First-principles data

With DFT (r2SCAN), we obtain for KIrBi (space group P2$_1$3, #198) a magnetic moment per atom of 0.00 μB/atom.
Calculations on KMo4O12 (space group Cmm2) with r²SCAN+rVV10 yield a magnetic moment per atom of 0.00 μB/atom.
With DFT (PBE), we obtain for Cs3Cr2I3Br6 (space group R3m) a magnetic moment per atom of 0.00 μB/atom.
With DFT (PBE), we obtain for LiBC (space group P$\bar{6}$m2, #187) a magnetic moment per atom of 0.00 μB/atom.
Calculations on CaRh$_5$As$_3$ (space group Cmcm, #63) with r²SCAN+rVV10 yield a magnetic moment per atom of 0.00 μB/atom.
Calculations on LiBaBr$_3$ (space group Cmcm, #63) with HSEsol yield a magnetic moment per atom of 0.00 μB/atom.
Calculations on NiCo$_2$O$_3$ (space group P$\bar{3}$m1, #164) with r²SCAN+U yield a magnetic moment per atom of 0.00 μB/atom.
Calculations on Ba2OsMoO6 (space group #225) with r²SCAN+U yield a magnetic moment per atom of 0.00 μB/atom.
Calculations on Li2HfSe2S (space group Immm) with hybrid DFT (HSE06) yield a magnetic moment per atom of 0.00 μB/atom.
Calculations on ZnV2O4 (space group Fd-3m) with DFT (r2SCAN) yield a magnetic moment per atom of 0.00 μB/atom.
With DFT (r2SCAN), we obtain for SrZnSb$_2$ (space group I4/mmm, #139) a magnetic moment per atom of 0.00 μB/atom.
Calculations on Ba$_2$PdCl$_2$ (space group P$\bar{3}$m1, #164) with DFT (PBE) yield a magnetic moment per atom of 0.00 μB/atom.
Calculations on MnPO$_4$ (space group P2$_1$/c, #14) with r²SCAN+U+rVV10 yield a magnetic moment per atom of 0.67 μB/atom.
Calculations on BaZn$_2$P$_2$ (space group P$\bar{3}$m1, #164) with r²SCAN+rVV10 yield a magnetic moment per atom of 0.00 μB/atom.
Calculations on Sr2ScSbO6 (space group P21/c) with DFT (r2SCAN) yield a magnetic moment per atom of 0.00 μB/atom.
With DFT (r2SCAN), we obtain for LiNiCrF6 (space group P42nm) a magnetic moment per atom of 0.11 μB/atom.
Calculations on Ca$_2$Ni$_2$GaSi$_3$ (space group Amm2, #38) with DFT (r2SCAN) yield a magnetic moment per atom of 0.00 μB/atom.
Calculations on LaZn$_2$Ga$_2$ (space group P4/nmm, #129) with DFT (r2SCAN) yield a magnetic moment per atom of 0.00 μB/atom.
With DFT (r2SCAN), we obtain for Ba$_2$NiCoO$_6$ (space group R$\bar{3}$m, #166) a magnetic moment per atom of 0.30 μB/atom.
With DFT (PBE), we obtain for K4GeO4 (space group C2/c) a magnetic moment per atom of 0.00 μB/atom.
Calculations on Ce$_3$B$_2$N$_4$ (space group Immm, #71) with DFT (PBE) yield a magnetic moment per atom of 0.00 μB/atom.
Calculations on Nb$_2$RhB$_2$H (space group P4/mbm, #127) with DFT (r2SCAN) yield a magnetic moment per atom of 0.00 μB/atom.
Calculations on BaCO$_3$ (space group P2$_1$/m, #11) with DFT (PBE) yield a magnetic moment per atom of 0.00 μB/atom.
With r²SCAN+rVV10, we obtain for V$_2$O$_5$ (space group Cc, #9) a magnetic moment per atom of 0.00 μB/atom.
Calculations on Li$_2$Zn$_3$O$_4$ (space group Cmcm, #63) with DFT (r2SCAN) yield a magnetic moment per atom of 0.00 μB/atom.
Calculations on beta-NaFeO2-type CdGeN$_2$ with r²SCANh yield a magnetic moment per atom of 0.00 μB/atom.
Calculations on (C$_3$H$_6$O)(Br$_2$) (space group C2/c, #15) with r²SCAN+D4 yield a magnetic moment per atom of 0.00 μB/atom.
Calculations on Ti$_4$InSnN$_2$ (space group P$\bar{6}$m2, #187) with DFT (r2SCAN) yield a magnetic moment per atom of 0.00 μB/atom.
Calculations on Na$_2$CaSiO$_4$ (space group P2$_1$/m, #11) with DFT (r2SCAN) yield a magnetic moment per atom of 0.00 μB/atom.
Calculations on HgNO$_3$ (space group C2/m, #12) with r²SCAN+rVV10 yield a magnetic moment per atom of 0.00 μB/atom.
Calculations on Ni$_2$PtZn$_5$ (space group I4/mmm, #139) with DFT (r2SCAN) yield a magnetic moment per atom of 0.00 μB/atom.
With DFT (PBE), we obtain for FeCoPt (space group Imm2, #44) a magnetic moment per atom of 1.64 μB/atom.